DFT results

compound	system	method	Hirshfeld charge q(V) [e]	Hirshfeld charge on each isocyanato ligand [e]	integrated spin density on the V atom (Hirshfeld partitioning)	Hirshfeld spin population on each isocyanato ligand
gaseous V(NCO)4⁻	triplet, anion of: tetrakis(isocyanato)vanadium	ωB97X-D3(BJ)	0.60	-0.40	1.72	0.07